Computed values

formula	case	theory	remark	result
a-HfO₂ surface terminated by OH (6.7 nm⁻²), with Ru(dmbd)(CO)₂ chemisorbed through loss of CO from Ru(dmbd)(CO)₃	reaction Ru(dmbd)(CO)2* + H2 → Ru(dmbd)(CO)(H2)* + CO, at a gas pressure of 10 Pa, in a 1.19 nm² simulation cell	transition-state theory on ωB97M-V//r²SCAN+rVV10	not checked against measurements; a higher saddle may lie on the way; one patch of a glass that a learned potential made; the ligand could probably leave far faster unaided; the precursor's own reaction is doubtful; the saddle covers only part of the step; with estimated vibrations	common logarithm of the net per-site reaction rate in s⁻¹ at 150 °C, competition from other reactions ignored -9.3; common logarithm of the net per-site reaction rate in s⁻¹ at 250 °C, competition from other reactions ignored -6.4; common logarithm of the net per-site reaction rate in s⁻¹ at 350 °C, competition from other reactions ignored -4.5; common logarithm of the net per-site reaction rate in s⁻¹ at 450 °C, competition from other reactions ignored -3.1
bare Mo(110)	reaction MoCl5 → MoCl4* + Cl* at a full inhibitor layer of trimethoxy(propyl)silane (bound by Si(nPr)(OMe)3 → SiC5H13O2* + CH2O* + ½ H2; 2.0 per nm²), less one molecule per cell,, 1.54 nm² cell, gas at 10 Pa	transition-state theory on optB88-vdW//r²SCAN+rVV10	not checked against measurements; its electronic state is in doubt; the product can fall back, so it assumes a further step that takes 1 s; with estimated vibrations	common logarithm of the net per-site reaction rate in s⁻¹ at 250 °C, competition from other reactions ignored -1.3; common logarithm of the net per-site reaction rate in s⁻¹ at 400 °C, competition from other reactions ignored -1.0; common logarithm of the net per-site reaction rate in s⁻¹ at 550 °C, competition from other reactions ignored -0.8